Simulation summary

SevenNet-0 (machine-learned potential) gives LiFeF4 in I41/amd (at 5 GPa) (remark: not the ground state) a volume of 11 Å³ per atom.
PBE+D3(BJ) gives GeSi2O6 in C222 a volume of 15 Å³ per atom.
vdW-DF-C09 predicts that Sc2GeSb2Te7 in P-3m1 has a volume of 30 Å³ per atom.
r2SCAN meta-GGA predicts that HfTiW2Si4 in Pm has a volume of 15 Å³ per atom.
DFT (PBEsol) gives ZrTiS4 in R-3m a volume of 17 Å³ per atom.
PET-MAD-S 1.6 (machine-learned potential) predicts that SiGe2P4 in P21/m has a volume of 23 Å³ per atom.
r2SCAN meta-GGA gives BeZn3S4 in P3m1 (+2% biaxial strain in the (11-20) plane) a volume of 19 Å³ per atom.
optB88-vdW gives GaAlO3 in Imma a volume of 9 Å³ per atom.
r2SCAN meta-GGA predicts that ScZn2Se3F in P-6m2 (at 4 GPa) has a volume of 17 Å³ per atom.
DFT-LDA gives CuPt-ordered InGaSb2 in R3m a volume of 31 Å³ per atom.
DFT (PBE) gives Mg2AsCl in P3m1 (+2.4% biaxial strain in the (0001) plane) a volume of 24 Å³ per atom.
DFT-LDA gives SnTiS2Se2 in P2/m a volume of 21 Å³ per atom.